1. interstitial H near the interface of SiO2 on 4H-SiC(1-100), 5.6 Å into the amorphous SiO2 from interface 2, bonded to 1 O at charge +1, bonded to 1 Si at charge -1: DFT-HSE06 (remark: one site in one model; a metastable level; the H stays a proton, with its electrons on the stack's own atoms; this method missed its lab check) transition level above valence band of 4H-SiC (+1/0) 2.78 eV, transition level below conduction band of 4H-SiC (+1/0) 0.35 eV, transition level above valence band of amorphous SiO2 (+1/0) 5.13 eV, transition level below conduction band of amorphous SiO2 (+1/0) 2.35 eV, transition level above valence band of 4H-SiC (0/-1) 1.64 eV, transition level below conduction band of 4H-SiC (0/-1) 1.49 eV